Computed values

Crystal  Functional  Remark  Result
cubic niobium(110)/monoclinic tantalum diarsenide (20$\bar{1}$) interface  r2SCAN+rVV10  -  separation work 4.51 J/m2; shortest interatomic distance across the interface 2.61 Å; contact potential difference (CPD) -0.507 eV
cubic copper(110)/orthorhombic Sr$_2$PdO$_3$(001) interface  r2SCAN+rVV10  this method failed a lab check: work of separation  separation work 1.42 J/m2
tetragonal indium(101)/cubic barium stannate (110) interface, lattice match 3  r2SCAN+rVV10  this method failed a lab check: work of separation  separation work 1.04 J/m2
rhombohedral alumina(01$\bar{1}$2)/orthorhombic potassium peroxide (111) interface, lattice match 2  r2SCAN+rVV10  -  separation work 0.523 J/m2; shortest interatomic distance across the interface 1.83 Å; interface dipole Δ 2.31 eV
orthorhombic YGe(001)/rhombohedral boron subphosphide (01$\bar{1}$2) interface  r2SCAN+rVV10  this method failed a lab check: work of separation  separation work 2.25 J/m2
trigonal titanium diselenide (0001)/hexagonal holmium(0001) interface  r2SCAN+rVV10  -  separation work 3.10 J/m2; shortest interatomic distance across the interface 2.89 Å; contact potential difference (CPD) 2.22 eV
I41/a SrZnF4(112) on C2/c YNbO4(010)  r2SCAN+rVV10  -  separation work 1.49 J/m2; shortest interatomic distance across the interface 1.93 Å; interface dipole Δ 0.00506 eV
orthorhombic dysprosium chloride (001)/cubic boron nitride (110) interface  r2SCAN+rVV10  -  separation work 0.267 J/m2; shortest interatomic distance across the interface 2.93 Å; interface dipole Δ -0.152 eV